{"compound": "AlPtW₄Nb₂", "space_group": "Pm", "method": "r²SCAN", "average distance from W to its 14 nearest neighbors [Å]": 2.932, "average distance from Nb to its 14 nearest neighbors [Å]": 2.939}